With MACE-MPA-0 (machine-learned potential), we obtain for Ti4GaC2O (space group P-6m2) a ΔE_f of -1.29 eV atom⁻¹.
Calculations on Hf2TiNi4Ge4 (space group Immm) with AM05 (remark: doubtful: it includes the strain energy of another functional's geometry) yield a ΔE_f of -0.71 eV atom⁻¹.